Crystal; Case; Theory; Distance from Re to Si (the 4 nearest Si) [Å]; Stretching force constant between Re and Si (the 4 nearest Si) [eV/Å²]
zinc-blende GeSi; substitutional rhenium impurity at the germanium site, ordered model, charge -1; PBEsol; 2.33; 12.6